Computed values

r2SCAN+U predicts that Ba<sub>4</sub>FeLa<sub>8</sub>O<sub>20</sub>Zn<sub>3</sub> [P-42m] has an enthalpy of formation of -3.13 eV/atom.
r2SCAN+rVV10 predicts that LiZn2InTe4 [I-42m] has an enthalpy of formation of -0.63 eV/atom.
DFT-r2SCAN gives AlTaZn<sub>2</sub> [P4/mmm] an enthalpy of formation of -0.21 eV/atom.
DFT-r2SCAN gives C<sub>19</sub>Nb<sub>24</sub>O [P2] (treated as non-magnetic) an enthalpy of formation of -0.74 eV/atom.
r2SCAN+U gives As<sub>2</sub>KMnNaO<sub>6</sub> [P2<sub>1</sub>] an enthalpy of formation of -1.81 eV/atom.
r2SCAN+rVV10 predicts that KBa4GaAs2Te3 [P21/c] has an enthalpy of formation of -1.51 eV/atom.
DFT-r2SCAN predicts that V4WMo3O22 [P1] has an enthalpy of formation of -2.26 eV/atom.
DFT-r2SCAN gives Pb3NdAlTi3O12 [Cm] an enthalpy of formation of -2.77 eV/atom.